1. the aqueous cleavage of the Si-Ge bond of SiH(OH)2-GeH3 (a cluster model of SiGe) by acid hydrolysis with H3O⁺, 3 further explicit waters, etchant at 1 mol/L, direct path with no adduct: LC-ωPBE-D3(BJ)/SMD//B3LYP-D4 (remark: this method missed its lab check; the change with temperature is unreliable; probably too high, as the hydronium must stay beside the bond; ωB97M-V's barriers for Ge and SiGe are far above those from measured etch rates) log10 of the Eyring rate constant per bond (s⁻¹) at 80 °C and 1 M etchant -9.4, log10 of the Eyring rate constant per bond (s⁻¹) at 160 °C and 1 M etchant -7.2
2. 4H-silicon carbide (P63mc, #186), Ga_Si-H_i pair, at the k site of Si, total magnetic moment 1 μ_B for q = -1 and 0 μ_B for q = -2: HSE06 + one-dimensional multiphonon theory (remark: one charge is never the lowest (negative U); the pair isn't bound at some charges; from an extrapolated curve; other routes probably dominate; such values missed their lab check badly, and real capture can be far faster) direct NMP hole capture cross section, 300 K, charge state -2 1.1e-17 cm², direct NMP hole capture cross section, 150 K, charge state -2 1.6e-17 cm², direct NMP hole capture cross section, 450 K, charge state -2 1.2e-17 cm², hole capture coefficient Cp at room temperature by direct multiphonon capture, initial charge state -2 9.8e-11 cm³/s, apparent activation energy Eσ for hole capture at charge -2, from the cross-section near 300 K 0.00 eV
3. α-cristobalite SiO2(101) with 4.9 single silanols per nm², reaction O-Si(OEt)3* + H2 → O-SiH(OEt)2* + EtOH (co-reactant's ligand exchange; following O-H* + Si(OEt)4 → O-Si(OEt)3* + EtOH; the grafted Si is bonded to one O of the surface), 1.63 nm² cell: HSE06-D3(BJ)//r2SCAN+rVV10 with a CCSD(T) cluster correction (remark: r2SCAN+rVV10 missed its lab check on barriers) forward barrier from the adsorbed state 2.33 eV, relative energy of the TS (separated reactants = 0) 2.27 eV, reverse barrier height measured from the adsorbed product state 1.46 eV, overall Ea (max. rise from any state to a later state, incl. desorption) 2.33 eV
4. ruthenium metal (P63/mmc, #194), brittle cleavage along a (0001) sheet of Nb solutes occupying Ru lattice sites, Nb areal density 3.95 nm⁻², i.e. 1 per 4 in-plane primitive cells, uncharged cell, interlayer spacing 2.13 Å at the cut: r2SCAN decohesion stress at 0.25 Å opening without atomic relaxation 30.6 GPa, decohesion stress at 0.45 Å opening without atomic relaxation 37.5 GPa, decohesion stress at 0.55 Å opening without atomic relaxation 38.1 GPa, decohesion stress at 0.65 Å opening without atomic relaxation 37.7 GPa, decohesion stress at 0.9 Å opening without atomic relaxation 33.7 GPa, decohesion stress at 1.4 Å opening without atomic relaxation 21.8 GPa
5. hydroxylated w-ZnO(0001) with a bridging OH coverage of 5.6 nm⁻², surface Zn atom (bonded to H and 3 O; 1.1 Å below the adsorbate-free surface's top heavy atom) beside reacted SiH3(NiPr2) (split into C6H16NSi (on O) and H (on Zn)), surface concentration Γ = 0.92 nm⁻²: r2SCAN ΔSCF on r2SCAN+rVV10 geometries (remark: its lab check passed, but had no case like this; the slab has an unscreened polarization field; other products may be lower) ΔBE_final(Zn 2p3/2) vs. substrate peak -0.24 eV
6. I/WSi2(112) (tetragonal, Si termination, Cl precoverage 8.0 nm⁻²), simulation cell of 1.24 nm² in the surface plane: rev-vdW-DF2 (remark: the surface itself rearranges; the layer rearranges into a higher form than its reference, and a lower one may exist; the layer has a lower arrangement that the search missed; may include a further rebuilding of the surface) q_ads (Bader) -0.27 e, work function shift upon adsorption -0.19 eV, highest adsorbate normal-mode frequency (harmonic approximation) 139 cm⁻¹
7. alpha-aluminum oxide (R-3c, #167), Be_Al center, total magnetization (μB): 2 for q = +1, 1 for q = 0: HSE06 (1+/0) level relative to the valence band maximum 0.83 eV, (1+/0) level's depth below the conduction band minimum 7.28 eV
8. amorphous Ga-Zn oxide (Ga:Zn = 5:1), O atom (bonded to 2 Ga and 1 Zn; 2.22 Å from the defect) at an O vacancy holding two H (charge 0; as two H on metals; the missing O was bonded to 3 Ga; nearest metals Ga at 1.7 Å, Ga at 1.9 Å, Ga at 2.1 Å, Zn at 2.9 Å and Ga at 3.0 Å): r2SCAN (remark: such values missed their lab check; a learned potential made the glass) ¹⁷O quadrupole coupling constant (C_Q) 4.51 MHz, η (EFG) 0.46
9. Co(acac)2 adsorbed on Co/Si-terminated CoSi(100) precovered with 6.4 Cl per nm², 1.56 nm² cell, acac: acetylacetonate: rev-vdW-DF2 r_max(C–C), adsorbate-internal bonds 1.50 angstrom, length of the longest Co-O bond within the adsorbed species 1.86 angstrom, intramolecular C–O bond length of the adsorbed species 1.29 angstrom
10. a single Ni adatom on Cu(110): r2SCAN+rVV10 place-exchange energy with a surface atom -0.214 eV
11. substrate-free Hf0.5Zr0.5O2 film 5 cation layers thick, cut parallel to the (101) plane of the tetragonal P42/nmc crystal, indexed using lattice parameters 3.6, 3.6 and 5.2 Å, alternating planes of hafnium and zirconium, uptake of 1 NH3 per 45 Å² cell on each face: r2SCAN+rVV10 (remark: not checked against measurements; the bare film is only metastable; it may have no barrier to the lower form; sensitive to the arrangement of H; only metastable) IE shift vs. bare film (from bulk Ev, avg. of both faces) -1.44 eV
12. BAs (F-43m) with Ge on 3.12% of the B sites (1.1×10²¹ cm⁻³), periodic array of neutral dopants, at the undoped r2SCAN lattice, no spin-orbit coupling: r2SCAN (remark: the same calculation in HSE06 missed its lab check) Fermi level relative to the valence band maximum 1.569 eV, optical effective mass of electrons m*_opt 0.370 m0, plasma energy Ep without background dielectric screening 2.06 eV
13. reaction Ru(acac)2* → Ru(acac)* + acac* on Al/Ru-terminated RuAl(110), acac: acetylacetonate: r2SCAN+rVV10//rev-vdW-DF2 (remark: this method puts whole depositions too far uphill; the slab's lower magnetic state isn't used) reaction energy with each species adsorbed separately -0.15 eV
14. clean (0001) surface of β-Si3N4, C atom (in C5HF6O2; bonded to O and 2 C, and to N of the surface; one of 2 alike) of reacted hexafluoroacetylacetone (enol) (split into C5HF6O2 (on N and Si) and H (on N)), surface concentration Γ = 0.67 nm⁻²: r2SCAN+rVV10 (remark: the surface is metastable, as it has a lower form; other products may be lower) d_C-O 1.46 angstrom, d_C-C 1.56 angstrom, C(adsorbate)-N(surface) bond distance 1.47 angstrom, Δz above the uppermost heavy atom of the adsorbate-free surface 1.0 angstrom
15. amorphous SiO2 on amorphous InGaZnO4, O atom (bonded to 2 In at 2.07 to 2.11 Å and 1 W at 2.22 Å; bonded to the added W; 6.0 Å into the amorphous InGaZnO4 from the other interface) at W on Ga's site with added H (charge +4; 6.8 Å into the amorphous InGaZnO4 from the interface) in a stack: HSE06 (remark: one small model of the interface; includes a wider rearrangement of the stack; an unsure alignment) IAO atomic charge of oxygen in the electronic ground state -0.89 e
16. the gas-phase reaction Sc(SiH3)3 → Sc(SiH3)2 + SiH3: a collision-limit estimate on ωB97M(2)//PBE0-D3(BJ) (remark: not checked against measurements) maximum possible log10 k∞ at 200 °C, k∞ in s⁻¹ -5.3, maximum possible log10 k∞ at 300 °C, k∞ in s⁻¹ -1.2, maximum possible log10 k∞ at 400 °C, k∞ in s⁻¹ 1.6
17. cubic Y2O3 (Ia-3), vacancy of Y, on the Y site with 6 O neighbours at a mean 2.28 Å, net spin 2 μB at charge +1 and 1 μB at charge 0: DD-r2SCAN (1+/0) level relative to the valence band maximum 1.71 eV, (1+/0) level's depth below the conduction band minimum 5.11 eV
18. hydroxylated m-HfO2(001) slab with 7.6 bridge-bonded OH per nm² of surface, Mo atom (bonded to 2 O and 2 Cl, and to O of the surface) of intact adsorbed MoO2Cl2, surface concentration Γ = 0.95 nm⁻²: r2SCAN ΔSCF on r2SCAN+rVV10 geometries (remark: its lab check passed, but had no case like this; its calibration, in a metal, may not carry over; less sure, as electrons probably drifted into a level that the hole pulls down; functionals disagree widely; less sure for a transition metal in a compound) Mo 3d5/2 BE (vs. E_vac of the adsorbate-free surface, one-point calibration to experiment) 237.91 eV
19. the reaction MoO2(acac)2* → MoO2(CH3C(O)CC(CH3)O)(acac)* + H* on Mo(110) precovered with 5.7 CH3 per nm², 1.75 nm² cell, acac: acetylacetonate: rev-vdW-DF2 (remark: this method missed its lab check on clean surfaces' barriers) energy barrier for the surface reaction from the adsorbed initial state 0.63 eV, apparent activation barrier, referenced to the gas-phase reactant -3.24 eV, transition-state energy relative to that on the clean surface, both referenced to the gas phase 2.16 eV
20. POF3* → PF2O* + F* on Rh(100): RPBE//rev-vdW-DF2 (remark: not checked against measurements) reaction energy with each species adsorbed separately -0.76 eV
21. H-terminated Si0.5Ge0.5(100)-(2×1) (one H per dimer atom) after adsorption of 13.1 O atoms/nm², lateral cell area of 1.23 nm²: r2SCAN+rVV10 (remark: a rebuilt layer, which a real surface needn't reach; from a provisional projection; one random arrangement of the alloy) mean Si–Ge back-bond ICOHP on the unmodified surface (bonds that stay intact, surface Si later lifted and bonded to 2 added O) -5.32 eV, mean ICOHP after surface treatment for the intact silicon–germanium back bonds of a lifted surface Si attached to 2 added O -5.80 eV
22. Ta4N5 (I4/m), interstitial Y: optB86b-vdW on r2SCAN geometries (remark: not checked against measurements) solution energy of Y relative to bulk Y -0.30 eV
23. gas-phase dissociative ionization e⁻ + Cr(CO)5(CNMe) → Cr(CO)5 + CNMe⁺ + 2 e⁻, CNMe: methyl isocyanide: PBE0-D3(BJ)//ωB97X-D3(BJ) Eth (thermochemical, 0 K) 13.22 eV
24. gaseous Pd(CO)2, name: dicarbonylpalladium: binary-encounter-Bethe (BEB) theory on G0W0 levels//ωB97X-D3(BJ) (remark: not checked against measurements) electron-impact ionization rate constant (Maxwellian EEDF, Te = 2 eV) 6e-16 m³/s, electron-impact ionization rate constant (Maxwellian EEDF, Te = 3 eV) 3.8e-15 m³/s, electron-impact ionization rate constant (Maxwellian EEDF, Te = 5 eV) 2e-14 m³/s, electron-impact ionization rate constant (Maxwellian EEDF, Te = 10 eV) 9.1e-14 m³/s
25. As_2O≡Ga• centre near the interface of Al2O3 on Ga-terminated GaAs(001), 0.8 Å into the GaAs from interface 1, the upper cation-terminated (001) face of GaAs against Al2O3, total charge 0, reaction: among the atoms of Ga-H + HF, a step that breaks Ga-H, Al-O, Al-O, O-Al and F-H and forms Ga-O, O-Al, O-Al, Al-F, Al-F, Al-O, Al-O and H-H: HISS (remark: one path at one site in one model; the products have a lower arrangement; not checked against measurements) final-state energy EFS measured from the neutral passivated site and gas-phase HF at infinite separation -0.40 eV
26. indium zinc oxide (amorphous, 5 In per 1 Zn), In atom (with a share of the trapped electrons; neighbours O at 2.09, 2.11, 2.16 and 2.19 Å; nearest metal Zn at 2.98 Å; 2.12 Å from the defect) at an O vacancy (charge 0; the missing O was bonded to 3 In and 1 Zn; nearest metals In at 2.1 Å, Zn at 2.1 Å, In at 2.1 Å, In at 2.4 Å and In at 3.8 Å): LAK ΔSCF on r2SCAN geometries (remark: not checked against measurements; a learned potential made the glass; it may ionize in a larger cell) In 3d core-level binding energy shift relative to the In average in the defect-free film -0.42 eV
27. an O vacancy holding one H in amorphous In-La oxide (In:La = 5:1), charge -1, with H bonded to In at 1.83 Å, La at 2.55 Å, and 2.37 Å from the nearest O: r2SCAN (remark: a learned potential made the glass; this method's wavenumbers just missed their lab check) ω_max of H (harmonic) 1495 cm⁻¹, Bader charge on H -0.49 e
28. gallium zinc oxide (amorphous, 1 Ga per 1 Zn), Ga atom (bonded to 4 O; 1.83 Å from the defect) at an O vacancy (charge +2; the missing O was bonded to 3 Ga; nearest metals Ga at 1.8 Å, Ga at 1.8 Å, Ga at 2.3 Å, Zn at 3.3 Å and Zn at 3.4 Å): LAK on r2SCAN geometries (remark: such values missed their lab check; a learned potential made the glass; includes a lasting rearrangement of the glass) nuclear quadrupole coupling constant C_Q of ⁷¹Ga 21.2 MHz
29. otherwise H-covered Ge(001) with a (2×1) reconstruction, reaction Ge2H6(g) → GeH3* + GeH3* (dissociative adsorption; GeH3 goes to the Ge atom and GeH3 to the P atom) at the two atoms of one dimer (bare Ge and bare P), 2.56 nm² slab cell: transition-state theory on rev-vdW-DF2//r2SCAN+rVV10 (remark: r2SCAN+rVV10 missed its lab check on barriers) log10 of the reaction rate per free site in s⁻¹ from the gas at 1 Torr and 300 °C -1.3, log10 of the reaction rate per free site in s⁻¹ from the gas at 1 Torr and 400 °C -0.8, log10 of the reaction rate per free site in s⁻¹ from the gas at 1 Torr and 500 °C -0.4, log10(k/s⁻¹) from the adsorbed state at 300 °C 7.0, log10(k/s⁻¹) from the adsorbed state at 400 °C 7.8, log10(k/s⁻¹) from the adsorbed state at 500 °C 8.4
30. P63mc AlN containing 1.3×10²¹ cm⁻³ of Ga_Al substitutional defects (2.78% of Al sites), neutral dopants in a periodic supercell, undoped r2SCAN lattice parameters, without SOC: LAK on r2SCAN geometries (remark: not checked against measurements) host-band free-carrier density normalised to the dopant density 0.00
31. gas-phase ligand exchange Ru(Me-amd)2(CO)2 + BCl3 → Ru(Me-amd)Cl(CO)2 + BCl2N(C(CH3)(NCH3))(CH3), Me-amd: N,N'-dimethylacetamidinate: PW6B95-D3(BJ)//ωB97X-D3(BJ) (ωB97X-V for some structures) (remark: not checked against measurements) reaction enthalpy ΔHr (298 K) -31.9 kJ mol⁻¹
32. aqueous acid–base equilibrium [Ba(C2H6O7P2)(H2O)7] ⇌ [Ba(C2H5O7P2)(H2O)6]⁻ + H⁺ + H2O, ligand, in any protonation state: 1-hydroxyethane-1,1-diphosphonate: ωB97M-V/C-PCM//B3LYP-D4 with no outer waters and a literature proton hydration energy (remark: the same calculation in ωB97M-V/SMD missed its lab check) acid ionization constant (pK_a) at 25 °C 10.9